compound & space group & theory & density of states within about 0.4 eV of the Fermi level [states/eV per atom] & energy of mixing from VMn2Ga and VNi2Ga in the Fm-3m structure [meV/atom] \\
\hline
cubic Ga$_{2}$Ni$_{3}$MnV$_{2}$ & Pn$\bar{3}$m, no. 224 & DFT-PBEsol & 0.937 & 1.199 \\